Computed values

Formula; Symmetry; System; experiment; Method; Remark; Result
hexagonal GST-147; -; -; GeSb4Te7 (amorphous): optical gap = 0.5 eV (film, optical transmission); r2SCAN; -; "computed widest gap near the Fermi level 0.291 eV; computed gap between filled and empty levels 0.291 eV"
YSc2In2N5; Imm2; (010) surface, 9.2 Å film; -; r²SCAN+rVV10; -; ionization energy 4.07 eV
WMoSi4; No. 65; neutral Si vacancy (V_Si) (next to 3 Mo, 5 Si and 2 W), supercell size: 36 atoms, reference: pure elements; -; PET-OMat-S (machine-learned potential); -; defect formation energy 2.15 eV
Si3CGe2; No. 44; (100) surface plane, 3.6 Å thin film; -; PBEsol; -; electron affinity 4.26 eV
InGaAsBi; No. 160; -; -; PET-OMat-S+D3(BJ) (machine-learned potential); -; "elastic constant C44 18.94 GPa; Poisson's ratio (Hill average) 0.290; longitudinal speed of sound in a polycrystal 3.444 km/s; transverse speed of sound in a polycrystal 1.872 km/s; elastic Debye temperature 199.5 K"
InGa2Sb3; I-4m2; Al substituting for In, 1 in 5; -; LDA; -; "lattice constant a 4.356 Å; lattice constant c 18.59 Å; mean distance from the doped site to its 4 nearest neighbours 2.650 Å; change in volume per atom -1.087 %"
LaRhGe3; No. 107; (100) surface plane, 8.8 Å thin film; -; vdW-DF-C09; -; work function 3.98 eV
Ba5Al5Pb; P-6m2; neutral Al vacancy (4-fold site), 33-atom cell, from the pure elements; -; MS2; doubtful: it includes the strain energy of another functional's geometry; defect formation energy 1.55 eV
Ga4Al2P5N; No. 5; -; -; PET-OMAD-S+D3(BJ) (machine-learned potential); -; energy of formation -0.45 eV/atom
Mg3ZnO4; No. 166; (11-20) surface plane, 7.5 Å thin film; -; PBEsol; -; ionization energy 4.64 eV
In3PAs2; Imm2; (010) surface, 19.0 Å film; -; WC; -; ionization energy 4.75 eV
cubic strontium disilicide; -; Ga dopant on a Si site (Ga_Si), 1-in-16 replacement; -; r²SCAN+rVV10; doubtful: it includes the strain energy of another functional's geometry; substitution energy -0.31 eV
zircon-type scandium phosphate; -; (110) surface plane, 9.3 Å thin film; -; RPBE; -; ionization energy 7.61 eV
LiCuPb; No. 194; (11-20) surface plane, 4.7 Å thin film; -; PBE; -; work function 3.87 eV
NaCl-type scandium monoselenide; -; (001) surface plane, 10.9 Å thin film; -; PBEsol; doubtful: it includes the strain energy of another functional's geometry; surface energy 0.51 J/m2
HfSeTe; No. 187; Ta dopant on a Hf site (Ta_Hf) (next to 6 Te), doped with 25% tantalum; -; optB88-vdW; -; density of states within about 0.4 eV of the Fermi level 0.529 states/eV per atom
SnMgO2; No. 11; neutral native Sn interstitial (Sn_i), supercell size: 32 atoms, reference: pure elements; -; r2SCAN; -; defect formation energy 2.81 eV
CsCl-type MgSc; -; neutral Sc antisite on the Mg site (Sc_Mg), 32-atom cell, Mg-rich growth conditions; -; r²SCAN+D3(BJ)-ATM; -; defect formation energy 0.66 eV
4H-germanium; -; (0001) surface plane, H-terminated 13.3 Å slab; -; rev-vdW-DF2; -; electron affinity 4.47 eV
B6PN5; P31m; -; -; r²SCAN+rVV10; -; "computed widest gap near the Fermi level 3.984 eV; computed gap between filled and empty levels 3.984 eV"
Zn3CdCl6Br2; No. 156; -; -; PBE+D3; -; hole mass (harmonic mean over directions) 0.895 m_e
SnSi9; No. 8; -; -; r2SCAN; -; "lattice constant a 6.801 Å; lattice constant b 3.926 Å; lattice constant c 16.24 Å"
CuPt-ordered InGaSb2; -; biaxial ε∥ = -1.5% in (0001) ∥ {111}_cubic; -; RPBE; -; computed gap between filled and empty levels 0.000 eV
HfAsI; No. 156; neutral native Hf interstitial (Hf_i), (0001) biaxial strain ε = -1% (indexed on the ordered crystal's axes), 27 atoms per cell; -; PBE+D3(BJ); -; largest shift of a host atom 0.197 Å